With r2SCAN + T-matrix and Boltzmann transport, we obtain for F_C in 3C-silicon carbide (q = +3, defect density 1×10²⁰ cm⁻³, without phonon-carrier scattering) (remark: this method missed its lab check on dopants that give free carriers; the defect's scattering is probably a little low; rough, as a distortion around the defect is nearly unstable) a 300 K lattice thermal conductivity with phonon MFPs boundary-limited to 20 nm of 30.5 W/(m·K), a 300 K lattice thermal conductivity with phonon MFPs boundary-limited to 100 nm of 67.9 W/(m·K) and a 300 K lattice thermal conductivity with phonon MFPs boundary-limited to 1000 nm of 112 W/(m·K).
With transition-state theory on HSE06-D3(BJ)//r2SCAN+rVV10, we obtain for the reaction [C3H4F3S]* + MoO2Cl2 → Cl* + [C3H4F3S]MoO2Cl at a full inhibitor layer of CF3C2H4SH (bound by CF3C2H4SH + OH* → C3H4SF3* + H2O; 2.7 per nm²), less one molecule per cell, on amorphous Al2O3 with 7.2 OH/nm² (10 Pa gas pressure, 1.11 nm² cell) (remark: not checked against measurements; an unconfirmed saddle; one patch of a glass that a learned potential made; other bonds change too; the slab has a lower form; with estimated vibrations) a log10 of the net rate per site in s⁻¹ at 250 °C, for this reaction in the absence of competing ones of 4.2, a log10 of the net rate per site in s⁻¹ at 400 °C, for this reaction in the absence of competing ones of 4.2 and a log10 of the net rate per site in s⁻¹ at 550 °C, for this reaction in the absence of competing ones of 4.1.
With PW6B95-D3(BJ)//ωB97X-D3(BJ), we obtain for the reactant complex of the gas-phase reaction Hf(N(CH3)2)3Cp + C6H5OH → Hf(OC6H5)(N(CH3)2)2Cp + HN(CH3)2 (singlet; second reactant: a molecular model of a phenolic hydroxyl; surface modeled: an oxidised carbon mask, or a resist) (remark: not checked against measurements) a H − H(separated reactants) at 298 K of -41.6 kJ/mol.
Calculations on adsorbed F* on the (100) facet of copper (Fm-3m, #225) ((9 -1 1) vicinal without reconstruction, 11.4 Å wide terraces separated by steps running along [011], F–F spacing 7.6 Å parallel to the steps) with PBEsol (remark: not checked against measurements) yield a step binding energy (most stable step site vs. most stable terrace site, positive if the step is favored) of 0.31 eV, a ΔE_step per unit step length (F, terrace → step) of -40 meV/Å, a log₁₀(θ_step/θ_terrace) for the most favorable step and terrace sites in the dilute Boltzmann limit at 25 °C of 5.2, a log₁₀(θ_step/θ_terrace) for the most favorable step and terrace sites in the dilute Boltzmann limit at 200 °C of 3.2 and a log₁₀(θ_step/θ_terrace) for the most favorable step and terrace sites in the dilute Boltzmann limit at 400 °C of 2.3.
Calculations on polar orthorhombic ZrO2 (space group Pca2_1) with 3.12% of the cations replaced by La and 3.12% by Nb (unstressed, one Zr30LaNbO64 special quasi-random structure, single-domain, long axis labelled 1, positive 3 along the polarization relative to the fluorite parent phase) with r²SCAN (remark: not checked against measurements) yield a 33 component of the piezoelectric strain tensor d of -2.2 pm/V, a 31 component of the piezoelectric strain tensor d of -5.6 pm/V, a 32 component of the piezoelectric strain tensor d of -2.6 pm/V, a 15 component of the piezoelectric strain tensor d of -4.3 pm/V, a 24 component of the piezoelectric strain tensor d of 9.5 pm/V and a d33,f (clamped film, along c) of -4.53 pm/V.
Calculations on the CH3CH2CH2 adsorbate on Ru(0001) with r2SCAN+rVV10//rev-vdW-DF2 (remark: the same calculation in rev-vdW-DF2 missed its lab check) yield an energy of formation from CH4(g) and H2(g) of 1.30 eV.
Calculations on the reaction Hf(OCH3)3* + F* → Hf vacancy + HfF(OCH3)3(g) at a top Hf atom (originally bonded to 5 F and 1 O) on amorphous HfO2 with 6.7 F per nm² (1.19 nm² cell) with r2SCAN+rVV10 (remark: not checked against measurements; one patch of a glass that a learned potential made; the surface is metastable, as it has a lower form) yield an E_des of the etch product of 5.21 eV.
With rev-vdW-DF2, we obtain for the reaction N2H4* + O* → NH2NH* + OH* on the Mo(110) surface (remark: the barrier may be too low, as DFT didn't follow the whole path) a nitrogen-hydrogen distance in the activated complex (bond being broken) of 1.39 Å, a length of the forming H-O bond in the transition state of 1.14 Å, an imaginary frequency of the transition state (magnitude, rigid slab) of 652 1/cm, a net adsorbate charge at the transition state from Bader analysis of -1.05 e and a ΔZPE‡ (forward) of -0.13 eV.
With r²SCAN, we obtain for an O atom (bonded to 1 In, 1 Ga and 1 Zn; 3.77 Å from the defect) at interstitial H (charge +1; as a hydroxyl; nearest metals In at 2.6 Å, In at 2.7 Å, In at 2.7 Å, Zn at 2.9 Å and Ga at 3.0 Å) in amorphous oxide with a metal composition of In:Ga:Zn = 3:1:2 (remark: not checked against measurements; a learned potential made the glass; the structure isn't a minimum in HSE06; without the cell's charged background, about 0.2 eV higher per unit of positive charge; with the core hole its sign may differ) an initial-state ΔBE(O 1s) vs. the O mean in the defect-free film of -0.37 eV and an initial-state contribution to the O 1s binding energy shift, referenced to the same atom with no defect present of -0.08 eV.
With rev-vdW-DF2, we obtain for CO/t-MoSi2(112), Si-terminated surface (supercell area of 1.24 nm²) (remark: the surface itself rearranges) a WF at 6.5 per nm² of 5.27 eV, a mean Bader charge per adsorbate at 6.5 per nm² of -0.73 e, a WF at 8.1 per nm² of 5.34 eV, a mean Bader charge per adsorbate at 8.1 per nm² of -0.72 e, a WF at 9.7 per nm² of 6.00 eV and a mean Bader charge per adsorbate at 9.7 per nm² of -0.74 e.
With DD-r2SCAN, we obtain for V_Al in aluminum nitride (net spin moment: 2 μB for charge -1, 1 μB for charge -2) (remark: such values missed their lab check) a ΔE_rel at q = -1, initial geometry q = -2 of 0.79 eV, an electron–phonon coupling strength (Huang–Rhys factor) in charge state -1, from the geometry of charge state -2 of 12, an effective phonon frequency ħΩ for charge state -1 in the -1/-2 configuration coordinate diagram of 57 meV, a ΔE_rel at q = -2, initial geometry q = -1 of 0.83 eV, an electron–phonon coupling strength (Huang–Rhys factor) in charge state -2, from the geometry of charge state -1 of 12 and an effective phonon frequency ħΩ for charge state -2 in the -1/-2 configuration coordinate diagram of 61 meV.
With r²SCAN, we obtain for an O atom (neighbours Ga at 1.91 Å (which has 4 O), Zn at 1.94 Å (3 O), Zn at 2.02 Å (3 O), Zn at 2.21 Å (6 O); 3.03 Å from the defect) at an O vacancy (charge 0; the missing O was bonded to 1 In, 1 Ga and 2 Zn; nearest metals Ga at 1.5 Å, In at 1.9 Å, Zn at 2.2 Å, Zn at 2.5 Å and In at 3.5 Å) in amorphous InGaZnO4 (cooled at 270 K/ps) (remark: not checked against measurements; a learned potential made the glass; with the core hole its sign may differ) an initial-state ΔBE(O 1s) vs. the O mean in the defect-free film of 0.53 eV and an initial-state contribution to the O 1s binding energy shift, referenced to the same atom with no defect present of 0.29 eV.
Calculations on the reaction O-H* + Hf(NMe2)4 → O-Hf(NMe2)3* + HNMe2 (Hf(NMe2)4 = tetrakis(dimethylamido)hafnium) at a full inhibitor layer of aniline (bound by aniline + OH* → C6H6N* + H2O; 2.7 per nm²), less one molecule per cell, on amorphous MoO3 with 4.1 OH per nm² (a model of molybdenum's native oxide) (1.46 nm² cell) with optB88-vdW//r2SCAN+rVV10 (remark: not checked against measurements; one patch of a glass that a learned potential made) yield an energy of the adsorbed products relative to the separated reactants of -3.13 eV and a net reaction energy with reactants and products at infinite separation of -2.19 eV.
Calculations on polar orthorhombic (Pca21) Hf0.5Zr0.5O2 with Gd on 6.25% of the cation sites and F on 3.12% of the anion sites (stress-free, one quasi-random Hf15Zr15Gd2O62F2 cell, uniform polarization reversal through the tetragonal structure) with HSE06 on r2SCAN+rVV10 geometries (remark: not checked against measurements) yield an activation barrier for ferroelectric switching of 56.7 meV per formula unit.
With harmonic transition-state theory on rev-vdW-DF2, we obtain for Cl atom transfer from adsorbed Al(CH3)BrCl to the Al-terminated Al3Ta(110) surface, leaving Al(CH3)Br* (remark: this method missed its lab check on barriers; no saddle was found on the path) a log10 of the rate constant of the forward reaction in s⁻¹ at 200 °C of 8.6, a log10 of the rate constant of the forward reaction in s⁻¹ at 300 °C of 9.6, a log10 of the rate constant of the forward reaction in s⁻¹ at 400 °C of 10.2 and a log10 of the reactive sticking coefficient at 300 °C of 0.0.
Calculations on P6_3mc ZnO with a substitutional F_O concentration of 5.9×10²⁰ cm⁻³ (1.39% of O sites) (periodically doped with neutral impurities, r2SCAN cell parameters from before doping, excluding SOC) with TASK on r2SCAN geometries (remark: not checked against measurements) yield a ratio of free-electron concentration to dopant concentration of 1.
Calculations on H2 adsorbed on a full inhibitor layer of acetic acid (bound by AcOH + OH* → C2H3O2* + H2O; 4.1 per nm²) on amorphous TiO2 with 4.1 OH/nm² (surface cell area 1.46 nm²) with transition-state theory on rev-vdW-DF2//r2SCAN+rVV10 (remark: r2SCAN+rVV10 missed its lab check on layers' densities and losses; one patch of a glass that a learned potential made) yield a 350 °C rate constant for desorption as the intact molecule, as log10(k/s⁻¹) of 13.0 and a 450 °C rate constant for desorption as the intact molecule, as log10(k/s⁻¹) of 13.0.
Calculations on a vacuum-separated Hf0.5Zr0.5O2 (011) slab containing 3 cation planes and constructed from the nonpolar orthorhombic structure (space group Pbcn) (indexing cell: 4.9 × 5.7 × 5.2 Å, cation order: alternating Hf/Zr planes, adsorbates: none) with r2SCAN+rVV10 (remark: not checked against measurements; it may have no barrier to the lower form; only metastable) yield an effective coordination number (ECoN) of cation layer 1 from the higher-vacuum-level surface of 4.3, an effective coordination number (ECoN) of cation layer 2 from the higher-vacuum-level surface of 5.3 and an effective coordination number (ECoN) of cation layer 3 from the higher-vacuum-level surface of 4.3.
Calculations on one Sn atom on free-standing monolayer 1H-MoS2 with O substituting both S atoms of one column with r2SCAN+rVV10 (remark: not checked against measurements; assumes that the spin changes freely) yield a penetration barrier through the sheet from the landing site of 5.54 eV.
Calculations on the reaction H2(g) + F* → H* + HF(g) (exchange with a surface group; the two bonds swap partners) at a surface Ge atom on F-covered Ge(111) (1.25 nm² cell) with r2SCAN+rVV10 yield a TS distance between the H and Ge atoms that become bonded of 1.83 Å, a TS distance between the H and F atoms that become bonded of 1.33 Å, a transition-state interatomic distance of the H–H bond broken in the reaction of 0.91 Å, a d(Ge–F) at the TS (bond cleaved) of 2.08 Å and a minimum possible magnitude of the imaginary frequency at the saddle point of 1072 1/cm.
With PBEsol on HSE06 geometries, we obtain for As on Si's site next to N on O's site in alpha-quartz SiO2 (P3221) (charge -1, spin 1/2, about C1 symmetry, nucleus: Si with 4 O at 1.60 to 1.63 Å, 3.08 Å from the atom with the most spin) (remark: this charge is never the stable one; the isotropic part lacks core polarization) a Si-29 contact hyperfine constant of 8.46 MHz and an anisotropic part b of the silicon-29 hyperfine interaction (where A∥ = a + 2b) of -0.90 MHz.
With HSE06, we obtain for polar orthorhombic ZrO2 (space group Pca2_1) with 9.38% of the cations replaced by Y and 9.38% by V (unstressed, one Zr26Y3V3O64 special quasi-random structure, single-domain, long axis labelled 1, positive 3 along the polarization relative to the fluorite parent phase) (remark: not checked against measurements; the polar phase is strongly distorted; uncertain, as one strain is very soft; functionals disagree widely) a 33 component of the piezoelectric strain tensor d of -5.2 pm/V.
With HSE06, we obtain for the Σ29 (520)[001] symmetric tilt grain boundary in diamond-cubic C (remark: not checked against measurements) a specific grain boundary energy of 3.473 J/m^2.
With r2SCAN+rVV10, we obtain for a freestanding (101)-oriented ZrO2 thin film 8 cation layers thick, cut from the ferroelectric orthorhombic Pca2_1 phase (polarization along c, per 37 Å² cell: 1 H2O on each side, 1 H⁺ removed from the positive side and added to the negative side) (remark: not checked against measurements) a cation interlayer distance d_7,8, counted from the positive polar face of 1.749 Å.